P-3m1 ZrSe2(0001) on P63/mmc WS2(0001) / r2SCAN+rVV10 / work of separation: 0.299 J/m² / shortest distance across: 3.42 Å / interface dipole: 0.188 eV
rutile cobalt(II) fluoride (101)/chalcopyrite CaGeN<sub>2</sub>(101) interface / r2SCAN+rVV10 / work of separation: 1.84 J/m² / shortest distance across: 1.84 Å / interface dipole: 1.43 eV
cubic YbHg(100)/tetragonal tungsten monoboride (001) interface / r2SCAN+rVV10 / work of separation: 2.91 J/m² / shortest distance across: 2.48 Å / contact potential: -1.39 eV
cubic hafnium nitride (100)/cubic lanthanum monosulfide (100) interface / r2SCAN+rVV10 / work of separation: 1.07 J/m² / shortest distance across: 2.70 Å / contact potential: 0.181 eV
monoclinic aluminum niobate (110)/cubic lanthanum aluminate (110) interface / r2SCAN+rVV10 / work of separation: 2.07 J/m² / shortest distance across: 1.86 Å / interface dipole: 0.623 eV
vanadium(110)/Ga-terminated Ti<sub>2</sub>GaC(0001) / r2SCAN+rVV10 / work of separation: 4.11 J/m² / work of adhesion (at most twice the metal's surface energy): 4.11 J/m² / contact angle: 66.0 degrees / spacing: 2.14 Å
vanadium(110)/scandium oxide (110) / r2SCAN+rVV10 (remark: this method failed a lab check: a work of adhesion's change between two substrates) / work of separation: 2.00 J/m² / work of adhesion (at most twice the metal's surface energy): 2.00 J/m² / contact angle: 108 degrees
orthorhombic AlGaN<sub>2</sub>(100) [wurtzite (11-20)]/orthorhombic silver(III) oxide (010) interface / r2SCAN+rVV10 / work of separation: 3.03 J/m² / shortest distance across: 1.46 Å / interface dipole: -1.47 eV
cubic sodium fluoride (100)/cubic potassium chloride (100) interface, fit 2 / r2SCAN+rVV10 / work of separation: 0.215 J/m² / shortest distance across: 2.88 Å / interface dipole: 0.226 eV
Fd-3m TiW(110) [bcc (110)] on Fd-3m ZrW2(110) / r2SCAN+rVV10 / work of separation: 4.87 J/m² / shortest distance across: 2.66 Å / contact potential: 0.607 eV
hexagonal Ti<sub>2</sub>AlC(0001)/cubic hafnium nitride (100) interface / r2SCAN+rVV10 / work of separation: 2.64 J/m² / shortest distance across: 2.64 Å / contact potential: 2.54 eV
rhombohedral IGZO(11-20)/cubic strontium sulfide (100) interface / r2SCAN+rVV10 / work of separation: 0.714 J/m² / shortest distance across: 2.53 Å / interface dipole: 1.05 eV
hexagonal Hf<sub>5</sub>Al<sub>3</sub>N(10-10)/orthorhombic perovskite sodium magnesium fluoride (010) interface / r2SCAN+rVV10 (remark: this method failed a lab check: work of separation) / work of separation: 0.735 J/m²
PbFCl-type NdSF(001)/hexagonal tungsten diselenide (0001) interface / r2SCAN+rVV10 / work of separation: 0.301 J/m² / shortest distance across: 3.58 Å / interface dipole: 0.0675 eV
fcc silver(100)/orthorhombic calcium scandate (001) interface / r2SCAN+rVV10 (remark: this method failed a lab check: work of separation) / work of separation: 1.01 J/m²
cubic zinc sulfide (110)/rhombohedral lanthanum aluminate (10-14) interface / r2SCAN+rVV10 / work of separation: 1.37 J/m² / shortest distance across: 1.99 Å / interface dipole: 1.26 eV
hexagonal holmium(10-10)/zinc-blende beryllium telluride (110) interface / r2SCAN+rVV10 (remark: this method failed a lab check: work of separation) / work of separation: 1.41 J/m²
Cmcm Ta3N5(001) on Fm-3m BaO(100) / r2SCAN+rVV10 / work of separation: 1.66 J/m² / shortest distance across: 1.98 Å / interface dipole: 2.17 eV
orthorhombic V<sub>6</sub>Si<sub>5</sub>(110)/fcc platinum(111) interface / r2SCAN+rVV10 / work of separation: 5.01 J/m² / shortest distance across: 2.30 Å / contact potential: -0.855 eV
monoclinic tantalum diantimonide (20-1)/cubic cadmium selenide (110) interface / r2SCAN+rVV10 (remark: this method failed a lab check: work of separation) / work of separation: 0.452 J/m²
hexagonal NbAu<sub>2</sub>(10-10)/rhombohedral diyttrium carbide (0001) interface / r2SCAN+rVV10 / work of separation: 3.58 J/m² / shortest distance across: 2.72 Å / contact potential: 1.38 eV
hexagonal magnesium(0001)/hexagonal CaIn<sub>2</sub>P<sub>2</sub>(10-12) interface, fit 4 / r2SCAN+rVV10 (remark: this method failed a lab check: work of separation) / work of separation: 1.19 J/m²
C15 ZrW<sub>2</sub>(110)/cubic cobalt monosilicide (110) interface / r2SCAN+rVV10 / work of separation: 4.68 J/m² / shortest distance across: 2.36 Å / contact potential: -1.01 eV
monoclinic tantalum diarsenide (10-1)/cubic ScPtSb(110) interface / r2SCAN+rVV10 (remark: this method failed a lab check: work of separation) / work of separation: 1.19 J/m²